DFT results

Sn2SbCl (11-20) surface in R-3m, rhombohedral, thickness t = 4.5 Å | DFT-PBE | computed Eg (direct) 0.689 eV